Calculated properties

r2SCAN+D3(BJ)-ATM predicts that La2YAg6Al6 [Fmmm] has a density of electronic states g(E) within roughly 0.4 eV on either side of the Fermi level of 0.501 states/eV per atom. HSE06 predicts that a neutral Hf vacancy in HfZrCS [P-3m1] (32-atom cell, from the pure elements) (remark: doubtful: it includes the strain energy of another functional's geometry) has an E_form of 4.36 eV. CAM-B3LYP predicts that BaThP2O8 [C2/c] has a calculated largest gap near EF of 11.01 eV and a calculated gap between the highest occupied and lowest unoccupied levels of 11.01 eV. r²SCAN gives Pd at the Cu position (Pd_Cu) in CuAlTe2 [I-42d] (1 in 8) a unit-cell edge length a of 6.034 Å, a c-axis lattice parameter of 12.09 Å, a mean dopant–neighbour distance over the 4 closest atoms of 2.641 Å and a lattice volume change on a per-atom basis of 0.403 %. HSE06 predicts that a (110) surface slab of SrSc4Zn5 (about 7 Å thick (on the ordered crystal's own axes), with Ba for the outermost Sr) has a density of electronic states g(E) within roughly 0.2 eV on either side of the Fermi level of 0.572 states/eV per atom. HSE06 gives N substituting for O in Ra2CaPtO6 [Fm-3m] (1 in 24) (remark: doubtful: the cells may differ in a second way, such as a distortion that only some of them made, so their differences needn't come from the stated change) a density of electronic states g(E) within roughly 0.4 eV on either side of the Fermi level of 0.377 states/eV per atom. r2SCAN+D3(BJ) gives a free-standing 2D crystal of MgB2F8 [C2/m] (2 layers) an electron affinity (EA) of 1.88 eV. WC predicts that Al substituting for Pt in Fe2CoPt [P-6m2] (25% Al) has a density of electronic states g(E) within roughly 0.4 eV on either side of the Fermi level of 1.120 states/eV per atom, a DOS spin polarization near EF of -45.22 %, a total spin magnetic moment of the cell of 27.62 μB and a highest spin magnetic moment among all atomic sites of 2.599 μB. OFR2 predicts that Al substituting for Nb in Nb3S4 [P63/m] (1 in 12) has a density of electronic states g(E) within roughly 0.4 eV on either side of the Fermi level of 0.335 states/eV per atom. r2SCAN+SOC predicts that a (001)-oriented surface of SrLaCo [Cmcm] (9.8 Å film) has a calculated energy band gap of 0.00 eV. PET-MAD-S 1.6 (machine-learned potential) predicts that Na2Li2TaNb3Te8 [Cm] has a ΔEf of -0.76 eV atom⁻¹. PET-OMAD-S+D3(BJ) (machine-learned potential) predicts that Mg at the Zr position (Mg_Zr) in c-Zr3N4 (1 in 12) has a substitution energy of 4.06 eV. r²SCAN predicts that a (10-10)-oriented surface of NbCu2 [P63/mmc] (4.2 Å film) has a surface energy γ of 1.94 J m⁻². rev-vdW-DF2 gives a (110)-oriented surface of CaPtPdIn [F-43m] (9.4 Å film) (remark: doubtful) a work function Φ of 3.32 eV. HSE12s+SOC predicts that a (100)-oriented surface of BaCaZnP2 [Cmc21] (4.2 Å film) has an ionization potential (IP) of 2.87 eV. optB88-vdW gives a (001)-oriented surface of Ta3Al [Cmcm] (9.3 Å film) a density of electronic states g(E) within roughly 0.2 eV on either side of the Fermi level of 0.822 states/eV per atom. HSE06 predicts that a (010)-oriented surface of ZrTi2Nb6 [C2/m] (6.9 Å film) (remark: doubtful: it includes the strain energy of another functional's geometry) has a surface energy γ of 2.03 J m⁻². PBEsol gives a neutral Mg-on-Co antisite in MgRuCo2C [P4/mmm] (30-atom cell) an average outward displacement of the defect's nearest neighbors of 0.151 Å and a maximum atomic displacement in the host lattice of 0.151 Å. r²SCAN predicts that a (001)-oriented surface of NiCu8 [I4/mmm] (3.6 Å film) has an average nearest-neighbour interatomic distance of 2.432 Å, a slab thickness d between the centres of the outermost atoms of 1.747 Å and a minimum atomic pair distance r_min of 2.408 Å. vdW-DF2 predicts that MnFe2Si [Fm-3m] has a density of electronic states g(E) within roughly 0.4 eV on either side of the Fermi level of 0.805 states/eV per atom, a DOS spin polarization near EF of 85.74 % and a highest spin magnetic moment among all atomic sites of 2.271 μB. LDA+U gives a (010)-oriented surface of PbCuF4 [C2/m] (5.7 Å film) (remark: doubtful: the cells may differ in a second way, such as a distortion that only some of them made, so their differences needn't come from the stated change) an ionization potential (IP) of 7.61 eV. r²SCAN predicts that a (100)-oriented surface of BaIrSnGe [P4/nmm] (10.5 Å film) has a surface energy γ of 0.70 J m⁻². r²SCAN gives a neutral H interstitial in WCr7 [R-3m] (32-atom cell) (remark: doubtful) a density of electronic states g(E) within roughly 0.4 eV on either side of the Fermi level of 0.256 states/eV per atom, a total spin magnetic moment of the cell of 0.029 μB and a highest spin magnetic moment among all atomic sites of 2.024 μB. PBEsol gives a (10-10)-oriented surface of FeCoSi [P-62m] (20.3 Å film) a density of electronic states g(E) within roughly 0.2 eV on either side of the Fermi level of 0.992 states/eV per atom, a DOS spin polarization near EF of -60.86 % and a highest spin magnetic moment among all atomic sites of 2.369 μB.